First-principles data

compound, space group, system, functional, result
TiCu2Ir, P4mm, on the lattice of TiCu2Al, PBEsol, "density of states within about 0.2 eV of the Fermi level 0.800 states/eV per atom; mean Fermi velocity 2.887 10⁵ m/s; Drude plasma energy (mean over directions) 4.125 eV; Drude plasma energy (in the basal plane) 3.933 eV; Drude plasma energy (along c) 4.485 eV; resistivity times mean free path, ρλ (mean over directions) 10.49 10⁻¹⁶ Ω m²"
Al1 B2 N3, P3m1, -, PBEsol, theoretical band gap 2.84 eV